Computed values

C dangling bond (backed by three Si) with added SH near the interface of SiO2 on the polar faces of 4H-SiC, 0.9 Å from the SiO2/4H-SiC(000-1) C-face interface (interface 2), on the 4H-SiC side; hybrid DFT (HSE06) (remark: one site in one model; the site was built around H, so may be tight; a lower structure may be missing; not checked against measurements); binding energy (positive if bound) relative to a free SH radical (charge +1 before and after) 2.23 eV; binding energy (positive if bound) relative to a free SH radical (charge 0 before and after) 1.68 eV; binding energy (positive if bound) relative to a free SH radical (Fermi level at the VBM of 4H-SiC) 2.09 eV; binding energy (positive if bound) relative to a free SH radical (Fermi level at mid-gap of 4H-SiC) 1.68 eV; binding energy (positive if bound) relative to a free SH radical (Fermi level at the CBM of 4H-SiC) 0.38 eV